Q: What does WC give for the (1 0 0) Ga3PAs2 surface (space group Pmn2_1, No. 31) (film thickness 7.9 Å) (remark: doubtful: it includes the strain energy of another functional's geometry)?
A: The surface energy γ is 0.71 J/m².

Task: estimate the PBEsol result for the (11-20) face of MoP (molybdenum phosphide) (space group P-6m2, No. 187) (film thickness 9.6 Å).
Answer: surface energy γ 2.73 J/m²

Task: estimate the rSCAN result for the (1 1 0) 3C-GaP surface (film thickness 15.4 Å) (remark: doubtful: it includes the strain energy of another functional's geometry).
Answer: surface energy γ 0.91 J/m²
When it is measured, the surface energy is 1.9 J/m² (zinc-blende, (110) face).

Task: estimate the MACE-MPA-0 (machine-learned potential) result for the (10-10) intermetallic FePd surface (space group R-3m, No. 166) (film thickness 3.9 Å).
Answer: surface energy γ 1.63 J/m²

Q: What does PBE give for the (11-20) intermetallic TiRh surface (space group P-6m2, No. 187) (film thickness 7.1 Å) (remark: doubtful: it includes the strain energy of another functional's geometry)?
A: The surface energy γ is 1.71 J/m².

Task: estimate the MACE-MPA-0+D3(BJ) (machine-learned potential) result for the (11-20) face of InGaZnO4 (indium gallium zinc oxide) (space group R3m, No. 160) (film thickness 8.2 Å).
Answer: surface energy γ 1.31 J/m²

Q: What does r2SCAN give for the (11-20) ordered In0.5Al0.5P0.5As0.5 surface (space group R3m, No. 160) (film thickness 4.1 Å) (remark: doubtful: it includes the strain energy of another functional's geometry)?
A: The surface energy γ is 0.60 J/m².

Q: What does LDA give for the (1 0 0) ordered Ni2Ge0.5Si0.5 surface (space group Pmn2_1, No. 31) (film thickness 5.6 Å) (remark: doubtful: it includes the strain energy of another functional's geometry)?
A: The surface energy γ is 2.32 J/m².